Relaxed structures from a DFT study of the gas-phase protolysis Ir(acac)(cod) + H2O2 → Ir(OOH)(cod) + Hacac; Hacac: acetylacetone (enol), acac: acetylacetonate, cod: 1,5-cyclooctadiene

They can include metastable forms and fragments. Learned potentials proposed many of the starting structures.

A free molecule (8 C, 13 H, 1 Ir and 2 O atoms, singlet), relaxed in ωB97X-D3(BJ):
24
pbc="F F F"
Ir 1.069 0.203 -1.023
C -0.357 1.455 -0.182
H -0.316 2.418 -0.707
C 0.701 1.196 0.749
H 1.451 1.987 0.878
C 0.578 0.255 1.933
H -0.015 0.725 2.74
H 1.591 0.105 2.339
C -0.014 -1.105 1.523
H -1.106 -1.118 1.665
H 0.381 -1.895 2.18
C 0.324 -1.433 0.072
H 0.997 -2.291 -0.06
C -0.542 -1.135 -1.02
H -0.471 -1.794 -1.897
C -1.88 -0.429 -0.881
H -2.224 -0.173 -1.896
H -2.644 -1.106 -0.455
C -1.755 0.858 -0.049
H -2.498 1.597 -0.387
H -1.981 0.669 1.011
O 2.482 1.3 -1.882
O 2.703 0.008 -2.529
H 3.528 -0.299 -2.121

The reactants' complex (13 C, 21 H, 1 Ir and 4 O atoms, singlet), relaxed in ωB97X-D3(BJ):
39
pbc="F F F"
Ir 0.18 -0.416 0.154
C -4.053 0.259 0.776
H -3.938 1.218 1.305
H -4.916 0.317 0.101
H -4.227 -0.517 1.537
C -2.766 -0.042 0.051
O -1.759 -0.218 0.809
C -2.763 -0.095 -1.358
H -3.72 0.057 -1.858
C -1.663 -0.421 -2.176
C -1.854 -0.521 -3.669
H -1.237 0.251 -4.153
H -1.484 -1.499 -4.013
H -2.902 -0.396 -3.971
O -0.472 -0.634 -1.78
C 0.746 -0.962 2.083
H -0.149 -1.289 2.63
C 0.913 0.441 1.931
H 0.13 1.07 2.374
C 2.276 1.111 1.768
H 2.26 2.091 2.267
H 3.042 0.519 2.291
C 2.64 1.294 0.283
H 3.736 1.322 0.144
H 2.261 2.268 -0.066
C 2.02 0.225 -0.599
H 1.874 0.527 -1.643
C 2.076 -1.17 -0.341
H 1.965 -1.831 -1.21
C 2.815 -1.77 0.853
H 3.662 -1.123 1.128
H 3.259 -2.733 0.56
C 1.872 -1.979 2.051
H 1.408 -2.976 1.974
H 2.433 -1.972 3.004
O -0.936 2.701 -1.541
H -1.774 2.211 -1.6
O -0.736 2.752 -0.128
H -0.218 1.932 0.032
